We ran r2SCAN on InCuIrHf in #216 and found that its colour CIELAB (L*) is 68, its colour CIELAB (a*) is 9, its colour CIELAB (b*) is -12 and its colour CIELAB (C*) is 16.
We ran r2SCAN on W₃TiB₄ in #25 and found that its bulk modulus is 326 GPa.